First-principles data

Sc$_2$SiSe in Cmcm; DFT-r2SCAN; elastic constant C$_{11}$: 168 GPa; elastic constant C$_{12}$: 48.1 GPa; elastic constant C$_{13}$: 74.8 GPa; elastic constant C$_{22}$: 170 GPa; elastic constant C$_{23}$: 35.7 GPa; elastic constant C$_{33}$: 182 GPa
thulium nickel borocarbide in I4/mmm; DFT-r2SCAN; elastic constant C$_{11}$: 308 GPa; elastic constant C$_{12}$: 167 GPa; elastic constant C$_{13}$: 140 GPa; elastic constant C$_{33}$: 312 GPa; elastic constant C$_{44}$: 63.5 GPa; elastic constant C$_{66}$: 153 GPa